DFT results

r2SCAN+D3 run on AlCaSiH (space group P3̄m1) finished: theoretical Kane energy of the transition across the least direct gap = 1.90 eV
DFT-r2SCAN run on TaCu₂RbS₄ (space group Ama2) finished: theoretical Kane energy of the transition across the least direct gap = 0.01 eV
r2SCAN+rVV10 run on YLiSe₂ (space group P3m1) finished: theoretical Kane energy of the transition across the least direct gap = 0.00 eV
r2SCAN+rVV10 run on CuGaGeTe4 (space group I-4) finished: theoretical Kane energy of the transition across the least direct gap = 2.57 eV
DFT-r2SCAN run on T2-Al₂MgC₂ (space group P3̄m1), gap: HSE06, wavelength: 589, thickness: 500 finished: theoretical Kane energy of the transition across the least direct gap = 3.24 eV
DFT-r2SCAN run on BiK₂H (space group Cmcm) finished: theoretical Kane energy of the transition across the least direct gap = 1.66 eV, theoretical height of the onset of absorption above the band gap = 0.04 eV
r2SCAN+D4 run on SbSCl (space group Pm) finished: theoretical Kane energy of the transition across the least direct gap = 0.99 eV
DFT-r2SCAN run on Sn5O2(PO4)2 (space group C2) finished: theoretical Kane energy of the transition across the least direct gap = 2.62 eV
DFT-r2SCAN run on Ba₂SbO₄ (space group C2/m), gap: HSE06, wavelength: 589, thickness: 500 finished: theoretical Kane energy of the transition across the least direct gap = 1.52 eV
r2SCAN+rVV10 run on Cu₃KTe₂ (space group C2/m) finished: theoretical Kane energy of the transition across the least direct gap = 0.06 eV
DFT-r2SCAN run on TiMg₃BaN₄ (space group I4₁/a) finished: theoretical Kane energy of the transition across the least direct gap = 0.06 eV
r2SCAN+rVV10 run on AgCsO₂ (space group Cmcm) finished: theoretical Kane energy of the transition across the least direct gap = 0.00 eV
r2SCAN+rVV10 run on Ba2AuInO5 (space group P4/mmm) finished: theoretical Kane energy of the transition across the least direct gap = 0.00 eV
r2SCAN+D4 run on rhombohedral Sb₂Te₃ finished: theoretical Kane energy of the transition across the least direct gap = 0.60 eV, theoretical height of the onset of absorption above the band gap = 0.17 eV
DFT-r2SCAN run on Sn2OF2 (space group C2/m), gap: G0W0, wavelength: 589, thickness: 500 finished: theoretical Kane energy of the transition across the least direct gap = 2.26 eV
DFT-r2SCAN run on CaAl2Se4 (space group I422) finished: theoretical Kane energy of the transition across the least direct gap = 0.04 eV
DFT-r2SCAN run on SnCaS₂ (space group I4₁/amd), gap: own, wavelength: 589, thickness: 500 finished: theoretical Kane energy of the transition across the least direct gap = 3.31 eV
DFT-r2SCAN run on BaBO₃H (space group P2₁/c), gap: HSE06, wavelength: 589, thickness: 500 finished: theoretical Kane energy of the transition across the least direct gap = 0.00 eV
DFT-r2SCAN run on NbOBr₂ (space group C2), gap: HSE06, wavelength: 589, thickness: 500 finished: theoretical Kane energy of the transition across the least direct gap = 0.00 eV
DFT-r2SCAN run on AlLiC (space group R3̄m) finished: theoretical Kane energy of the transition across the least direct gap = 0.00 eV
r2SCAN+rVV10 run on K2HgSnTe4 (space group I-42m) finished: theoretical Kane energy of the transition across the least direct gap = 0.66 eV
r2SCAN+rVV10 run on Ga₂Se₂S (space group Imm2) finished: theoretical Kane energy of the transition across the least direct gap = 2.01 eV, theoretical height of the onset of absorption above the band gap = 0.40 eV
r2SCAN+rVV10 run on Sr₂Sb₂O₂S₃ (space group C2/c) finished: theoretical Kane energy of the transition across the least direct gap = 0.58 eV
r2SCAN+rVV10 run on MgKSb (space group P4/nmm) finished: theoretical Kane energy of the transition across the least direct gap = 0.00 eV, theoretical height of the onset of absorption above the band gap = 0.27 eV